{"formula": "ordered Ga0.875Al0.125As", "sg": "F-43m", "case": "B_Ga defect, ordered alloy structure, 4a position with 4 bonds to As averaging 2.46 Å in the host, growth conditions minimizing the defect formation energy, μ − μ(element) = -0.24 eV for B and -0.9 eV for Ga", "xc": "r2SCAN with HSE06 band edges", "remark": "not checked against measurements", "formation energy in the 0 charge state with the Fermi level at the valence band maximum [eV]": 1.07, "defect formation enthalpy with the Fermi energy at midgap [eV]": 1.07}
{"formula": "amorphous InGaZnO4 of low density (5.24 g/cm³)", "case": "Zn atom (bonded to 4 O; to 5 O without the defect; 2.73 Å from the defect) at interstitial H (charge +1; as a hydroxyl; nearest metals Ga at 2.4 Å, In at 2.6 Å, Zn at 2.7 Å, Ga at 2.9 Å and Zn at 3.4 Å)", "xc": "DFT-r2SCAN", "remark": "not checked against measurements; a learned potential made the glass; without the cell's charged background, about 0.2 eV higher per unit of positive charge; with the core hole its sign may differ", "initial-state ΔBE(Zn 1s) vs. the Zn mean in the defect-free film [eV]": 0.36, "Zn 1s binding energy shift in the initial-state approximation, relative to the same atom without the defect [eV]": 0.40}
{"formula": "the reaction Al(CH2CHCH2)(N(CH3)2)* → Al(CH2CHCH2)* + N(CH3)2* on Al-terminated NiAl(100)", "xc": "rev-vdW-DF2", "length of the breaking Al-N bond in the transition state [angstrom]": 2.96, "TS imaginary mode frequency with a frozen slab (absolute value) [cm⁻¹]": 70, "ZPVE correction to the forward barrier height [eV]": -0.06}
{"formula": "a bilayer of WSSe (Se-W-S from the bottom) on WSSe (S-W-Se from the bottom) sliding from AbA BcB to AbA CaC stacking", "case": "under a vertical pressure of 4 GPa, sites lettered from the bottom, anions in capitals", "xc": "rev-vdW-DF2", "remark": "the same calculation in r2SCAN+rVV10 missed its lab check; sensitive to the choice of valence shells", "Frenkel–Kontorova width of a shear-type domain wall [nm]": 2.68}